[HSE06 on r²SCAN geometries] amorphous In-Ga-Zn oxide (In:Ga:Zn = 1:3:6), O atom (bonded to 1 Ga and 3 Zn; 2.73 Å from the defect) at an O vacancy holding one H (charge +1; as H on metal; the missing O was bonded to 1 Ga and 2 Zn; nearest metals Zn at 1.8 Å, Ga at 1.8 Å, Ga at 2.8 Å, Zn at 2.9 Å and Zn at 3.4 Å) (remark: such values missed their lab check; a learned potential made the glass; the sign means little, as η is near 1): ¹⁷O quadrupole coupling C_Q (eQV_zz/h) = 2.28 MHz
[r²SCAN with semicore states] amorphous In-Ga-Zn-O (In:Ga:Zn = 2:1:3), O atom (bonded to 2 In and 2 Zn at 1.95 to 2.24 Å), defect-free, quenched sample 3 (remark: such values missed their lab check; a learned potential made the glass): ¹⁷O quadrupole coupling C_Q (eQV_zz/h) = 2.20 MHz
[HSE06 on r²SCAN geometries] a-GaZnO (Ga:Zn = 5:1), O atom (bonded to 4 Ga; 3.18 Å from the defect) at an O vacancy (charge 0; the missing O was bonded to 3 Ga and 1 Zn; nearest metals Ga at 1.6 Å, Ga at 1.8 Å, Ga at 2.1 Å, Zn at 2.7 Å and Ga at 3.5 Å) (remark: such values missed their lab check; a learned potential made the glass): ¹⁷O quadrupole coupling C_Q (eQV_zz/h) = 1.11 MHz
[HSE06 on r²SCAN geometries] glassy Ga₂O₃, O atom (bonded to 3 Ga; 3.41 Å from the defect) at interstitial H (charge +1; as a hydroxyl; nearest metals Ga at 2.4 Å, Ga at 2.5 Å, Ga at 2.5 Å, Ga at 2.6 Å and Ga at 3.0 Å) (remark: such values missed their lab check; a learned potential made the glass): ¹⁷O quadrupole coupling C_Q (eQV_zz/h) = 5.61 MHz
[LAK on r²SCAN geometries] amorphous In-Ga-Zn-O (In:Ga:Zn = 1:1:2), O atom (bonded to 2 In and 1 Zn; 2.55 Å from the defect) at an O vacancy holding two H (charge 0; as two H on metals; the missing O was bonded to 2 In and 2 Zn; nearest metals Zn at 1.8 Å, In at 2.2 Å, In at 2.4 Å, Zn at 2.6 Å and Ga at 3.3 Å) (remark: such values missed their lab check; a learned potential made the glass): ¹⁷O quadrupole coupling C_Q (eQV_zz/h) = 3.63 MHz
[HSE06 on r²SCAN geometries] amorphous In-Ga-Zn-O (In:Ga:Zn = 4:1:1), O atom (bonded to 2 In and 1 Zn; 3.61 Å from the defect) at interstitial H (charge +1; as a hydroxyl; nearest metals In at 2.5 Å, In at 2.5 Å, In at 2.8 Å, In at 3.0 Å and In at 3.3 Å) (remark: such values missed their lab check; a learned potential made the glass): ¹⁷O quadrupole coupling C_Q (eQV_zz/h) = 4.55 MHz
[LAK on r²SCAN geometries] amorphous In-Ga-Zn oxide (In:Ga:Zn = 1:4:1), O atom (bonded to 3 Ga and 1 Zn at 1.85 to 2.07 Å), defect-free, quenched sample 7 (remark: such values missed their lab check; a learned potential made the glass): ¹⁷O quadrupole coupling C_Q (eQV_zz/h) = -2.16 MHz
[LAK on r²SCAN geometries] amorphous In-Ga oxide (In:Ga = 1:2), O atom (bonded to 1 In and 2 Ga at 1.81 to 2.14 Å), defect-free, quenched sample 6 (remark: such values missed their lab check; a learned potential made the glass): ¹⁷O quadrupole coupling C_Q (eQV_zz/h) = 4.84 MHz